Calculated properties

tantalum substituted for aluminum at the (112)[1$\bar{1}$0] symmetrical tilt grain boundary in theta-CuAl$_2$, 0.83 nm² per solute atom
functional: r2SCAN
remark: not checked against measurements
ΔE$_{seg}$ for the lowest-energy segregation site, bulk CuAl$_2$ substitutional reference (negative = attractive): -0.50 eV

Ru-for-Al substitution at the coincidence-site-lattice interface of θ-CuAl$_2$(001) (Al-terminated) and α-quartz SiO$_2$(0001) (O-terminated), substituting for Al 3.5 Å from the interface plane, one solute atom per 1.08 nm², matched at 3:5 surface cells, rotated by 15°, SiO$_2$ strained by 3.5% and -0.4%
functional: r2SCAN
remark: not checked against measurements; an idealized interface, with no sites tried inside the SiO2; the partner has distorted; a lower, rearranged form isn't counted; may depend strongly on the coverage
E$_{seg}$ relative to a substitutional site in bulk CuAl$_2$ (negative if bound): -0.32 eV